Computed values

compound & symmetry & method & result \\
\hline
Eu$_{2}$ZnGa & Fm$\bar{3}$m & DFT-r2SCAN & average QTAIM atomic volume of Eu 22.1 Å^3; average QTAIM atomic volume of Zn 27.6 Å^3; average QTAIM atomic volume of Ga 31.9 Å^3 \\
Fe2VSe4 & C2/m & DFT-r2SCAN & average QTAIM atomic volume of Fe 11.6 Å^3; average QTAIM atomic volume of V 10.7 Å^3; average QTAIM atomic volume of Se 27.5 Å^3 \\